First-principles data

crystal, symmetry, functional, result
MgTiVO₄, P4₁22, r²SCAN, incompressibility 173 GPa
Fe3AsO6, R-3, "a learned potential, on a structure that the potential relaxed and DFT didn't", "volume after relaxation with a machine-learning interatomic potential instead of DFT 11.63 Å³/atom; energy of formation ΔE_f from a machine-learned interatomic potential at the geometry optimized with that potential rather than DFT -1.637 eV/atom; MLIP energy above competing phases (MLIP-relaxed structure, no DFT relaxation) 24 meV per atom"